PBEsol ΔSCF on r²SCAN+rVV10 geometries run on non-crystalline SiO2 carrying 4.1 OH per nm² of surface, Cl atom (in ClHf; bonded to Hf) of the adsorbed product of the step O-H* + (O)2HfCl2* → (O)3HfCl* + HCl (earlier: HfCl4 binds at O-H and loses Cl as HCl, then the grafted group loses Cl as HCl to another O-H), coverage 0.69 per nm² (remark: not checked against measurements; one small patch, and a learned potential made the glass; the surface is metastable, as it has a lower form; the product may have lower forms) finished: ΔEB(Cl 2p3/2) relative to Hf-bonded Cl in HfCl4 gas = -0.90 eV